DFT results

low-density a-InGaZnO4 (ρ = 5.24 g/cm³), O atom (bonded to 2 Ga and 1 Zn at 1.82 to 2.07 Å), quenched structure 2, no defects by r2SCAN with semicore states (remark: such values missed their lab check; a learned potential made the glass; the sign means little, as η is near 1) → C_Q(¹⁷O) -4.71 MHz